Simulation summary

formula, system, theory, remark, shift in the O K-edge absorption threshold with respect to the same atom without the defect [eV], O K-edge NEXAFS centroid shift referenced to the same atom without the defect [eV]
amorphous In-Ga-Zn oxide (In:Ga:Zn = 3:1:2), "O atom (neighbours In at 2.08 Å (which has 5 O), In at 2.11 Å (4 O), In at 2.15 Å (5 O); 2.4 Å from the defect) at an O vacancy (charge 0; the missing O was bonded to 4 In; nearest metals In at 1.7 Å, In at 2.1 Å, In at 2.2 Å, In at 2.4 Å and Ga at 3.4 Å)", r2SCAN with half a core hole, such values missed their lab check; a learned potential made the glass; includes a lasting rearrangement of the glass, -1.55, -0.28
amorphous Ga-Zn mixed oxide with a molar Ga-to-Zn ratio of 1:5, "O atom (neighbours Ga at 1.84 Å (which has 3 O), Zn at 1.98 Å (4 O), Zn at 2.01 Å (4 O), Zn at 2.26 Å (5 O); 2.86 Å from the defect) at an O vacancy (charge 0; the missing O was bonded to 2 Ga and 1 Zn; nearest metals Ga at 1.4 Å, Ga at 1.6 Å, Zn at 1.7 Å, Zn at 3.3 Å and Zn at 3.4 Å)", LAK with a full core hole on r2SCAN geometries, such values missed their lab check; a learned potential made the glass, -0.50, -0.03